DFT results

1. amorphous InGaZnO4 of low density (5.24 g/cm³), O atom (bonded to 1 In, 1 Ga and 2 Zn at 1.87 to 2.09 Å), defect-free, quenched sample 6: LAK on r²SCAN geometries (remark: such values missed their lab check; a learned potential made the glass) quadrupole coupling C_Q of ¹⁷O 2.99 MHz